Calculated properties

crystal  space group  case  functional  electron effective mass [electron masses]
monoclinic Y2SnSiO7  No. 8  keeping the Y2GeSiO7 lattice  PBEsol  0.50